DFT results

Calculations on ordered MoS0.5Te1.5 (P3m1) (+3% biaxial strain in the (0001) plane) with LDA yield an atomic volume of 23.3 Å³ per atom.

Calculations on Ca2CdTe3 (Immm) (on the lattice of Ca2MgTe3) with PBEsol yield an effective mass of electrons of 0.76 mₑ.

With GFN1-xTB (tight binding), we obtain for Ga4NAs2P (R3m) (at 7.5 GPa) an atomic volume of 19.0 Å³ per atom.

With PBEsol, we obtain for Sc2AlNbO7 (Cm) an onset of the high-absorption region (α ≥ 10/μm) of 4.418 eV, a R(589 nm) of 13.38 %, a refractive index at 589 nm of 2.153, an extinction coefficient at 589 nm of 0.000, a refractive index at 193 nm of 2.322 and an extinction coefficient at 193 nm of 1.118.